clean RuAl(110) slab, surface Ru atom (bonded to 6 Al and 4 Ru, and to O of the adsorbate; level with the adsorbate-free surface's top heavy atom) beside reacted Si(OEt)4 (split into C6H15O3Si (on Al and Ru) and C2H5O (on Al and Ru)), coverage 1.00 per nm² by RPBE ΔSCF on r²SCAN+rVV10 geometries (remark: its lab check passed, but had no case like this; other products may be lower) -> Ru 3d5/2 BE shift from the substrate signal 0.07 eV